Calculated properties

Within r2SCAN+rVV10, the reaction C4H9S* + H2 → BuSH + H* at a full inhibitor layer of butanethiol (bound by BuSH + OH* → C4H9S* + H2O; 5.6 per nm²) on Cu2O(100) with 5.6 bridging OH per nm² (a model of copper's native oxide) (1.43 nm² cell) is found to have a length of the new H-Cu bond in the product of 1.57 Å.